La5GaSe4 (I4/m), Br atom occupying a Se lattice site, site fraction 1/12 by r²SCAN -> electronic density of states near the Fermi level (within about 0.4 eV) 0.484 states/eV per atom